DFT results

| Formula | Space group | Method | Theoretical E_gap [eV] |
|---|---|---|---|
| MgHgZn3Te5 | Imm2 | HSE06 hybrid DFT | 1.66 |
| BaRhO₆Br | #149 | vdW-DF | 0.18 |